Simulation summary

Q: What does DFT-HSE06 give for VO in Pmmn (temperature: 300)?
A: The τ_4ph⁻¹/τ_tot⁻¹ for heat-carrying phonons at T = 300 K (HSE06, Boltzmann equation) is 6.0 % and the MFP below which phonons contribute 50% of κ_lat at 300 K (HSE06, BTE) is 64.7 nm.

Q: What does DFT-HSE06 give for CuPtO2 in Pmna (temperature: 300)?
A: The τ_4ph⁻¹/τ_tot⁻¹ for heat-carrying phonons at T = 300 K (HSE06, Boltzmann equation) is 10.5 % and the MFP below which phonons contribute 50% of κ_lat at 300 K (HSE06, BTE) is 236.3 nm.

Q: What does DFT-HSE06 give for monoclinic chromium(II) fluoride in P2_1/c, monoclinic (temperature: 300)?
A: The τ_4ph⁻¹/τ_tot⁻¹ for heat-carrying phonons at T = 300 K (HSE06, Boltzmann equation) is 16.1 % and the MFP below which phonons contribute 50% of κ_lat at 300 K (HSE06, BTE) is 8.3 nm.

Q: What does DFT-HSE06 give for tetragonal AgIn3Sb2Te2 in P-4m2, tetragonal (temperature: 300)?
A: The τ_4ph⁻¹/τ_tot⁻¹ for heat-carrying phonons at T = 300 K (HSE06, Boltzmann equation) is 22.3 % and the MFP below which phonons contribute 50% of κ_lat at 300 K (HSE06, BTE) is 90.2 nm.

Q: What does DFT-HSE06 give for FeAlO3 in R3c (temperature: 300)?
A: The τ_4ph⁻¹/τ_tot⁻¹ for heat-carrying phonons at T = 300 K (HSE06, Boltzmann equation) is 2.8 % and the MFP below which phonons contribute 50% of κ_lat at 300 K (HSE06, BTE) is 73.5 nm.

Q: What does DFT-HSE06 give for spinel nickel germanate (temperature: 300)?
A: The τ_4ph⁻¹/τ_tot⁻¹ for heat-carrying phonons at T = 300 K (HSE06, Boltzmann equation) is 2.8 % and the MFP below which phonons contribute 50% of κ_lat at 300 K (HSE06, BTE) is 178.7 nm.

Task: estimate the DFT-HSE06 result for monoclinic NaNi2O4 in P2_1/m, monoclinic (temperature: 300).
Answer: τ_4ph⁻¹/τ_tot⁻¹ for heat-carrying phonons at T = 300 K (HSE06, Boltzmann equation) 10.4 % and MFP below which phonons contribute 50% of κ_lat at 300 K (HSE06, BTE) 15.8 nm

Task: estimate the DFT-HSE06 result for FePt2TaO8 in Immm (temperature: 300).
Answer: τ_4ph⁻¹/τ_tot⁻¹ for heat-carrying phonons at T = 300 K (HSE06, Boltzmann equation) 5.3 % and MFP below which phonons contribute 50% of κ_lat at 300 K (HSE06, BTE) 103.2 nm

Task: estimate the DFT-HSE06 result for monoclinic CuMg5O6 in C2/m, monoclinic (temperature: 300).
Answer: τ_4ph⁻¹/τ_tot⁻¹ for heat-carrying phonons at T = 300 K (HSE06, Boltzmann equation) 7.7 %, MFP below which phonons contribute 50% of κ_lat at 300 K (HSE06, BTE) 16.9 nm and HSE06 gain in phonon thermal conductivity at 300 K on removing isotope scattering 6.2 %

Q: What does DFT-HSE06 give for monoclinic ThRu4As10P2 in C2/m, monoclinic (temperature: 300)?
A: The τ_4ph⁻¹/τ_tot⁻¹ for heat-carrying phonons at T = 300 K (HSE06, Boltzmann equation) is 9.1 % and the MFP below which phonons contribute 50% of κ_lat at 300 K (HSE06, BTE) is 15.8 nm.

Task: estimate the DFT-HSE06 result for rhombohedral Sr6Ni5O15 in R32, rhombohedral (temperature: 300).
Answer: τ_4ph⁻¹/τ_tot⁻¹ for heat-carrying phonons at T = 300 K (HSE06, Boltzmann equation) 11.7 % and MFP below which phonons contribute 50% of κ_lat at 300 K (HSE06, BTE) 15.2 nm

Q: What does DFT-HSE06 give for monoclinic CsB6As5 in C2/m, monoclinic (temperature: 300)?
A: The τ_4ph⁻¹/τ_tot⁻¹ for heat-carrying phonons at T = 300 K (HSE06, Boltzmann equation) is 2.0 % and the MFP below which phonons contribute 50% of κ_lat at 300 K (HSE06, BTE) is 19.2 nm.

Q: What does DFT-HSE06 give for orthorhombic Ni2(SeO3)ClF in P2_12_12_1, orthorhombic (temperature: 300)?
A: The τ_4ph⁻¹/τ_tot⁻¹ for heat-carrying phonons at T = 300 K (HSE06, Boltzmann equation) is 17.4 % and the MFP below which phonons contribute 50% of κ_lat at 300 K (HSE06, BTE) is 15.2 nm.

Task: estimate the DFT-HSE06 result for orthorhombic MnPdPt2O6 in Cmmm, orthorhombic (temperature: 300).
Answer: τ_4ph⁻¹/τ_tot⁻¹ for heat-carrying phonons at T = 300 K (HSE06, Boltzmann equation) 8.6 % and MFP below which phonons contribute 50% of κ_lat at 300 K (HSE06, BTE) 159.4 nm

Q: What does DFT-HSE06 give for skutterudite CeFe4P12?
A: The τ_4ph⁻¹/τ_tot⁻¹ for heat-carrying phonons at T = 300 K (HSE06, Boltzmann equation) is 3.3 %.

Task: estimate the DFT-HSE06 result for monoclinic MgSnVO3F3 in P2_1, monoclinic (temperature: 300).
Answer: τ_4ph⁻¹/τ_tot⁻¹ for heat-carrying phonons at T = 300 K (HSE06, Boltzmann equation) 4.3 % and MFP below which phonons contribute 50% of κ_lat at 300 K (HSE06, BTE) 21.3 nm